First-principles data

HSE06 hybrid DFT predicts that tungsten incorporated on the silicon sublattice ($\mathrm{W_{Si}}$) in 3C-carborundum (F$\bar{4}$3m, No. 216) has a distance from the W atom to its nearest neighbour, C (charge +2) of 1.94 Å, a displacement of the W atom from the lattice site (charge +2) of 0.01 Å, a distance from the W atom to its nearest neighbour, C (charge +1) of 1.98 Å, a displacement of the W atom from the lattice site (charge +1) of 0.01 Å, a distance from the W atom to its nearest neighbour, C (charge 0) of 2.02 Å and a displacement of the W atom from the lattice site (charge 0) of 0.02 Å.